Formula; Space group; System; Functional; Result
Al2Cu; P-3m1, trigonal; in the unit cell of NiAl2; DFT (r2SCAN); electronic DOS in a window of about ±0.2 eV centered on the Fermi energy 0.225 states/eV per atom
CdPb3Se4; C2/m, monoclinic; (100) biaxial strain, ε∥ = +3%, ε⊥ = 0; DFT-PBEsol; electron band mass 0.19 m_e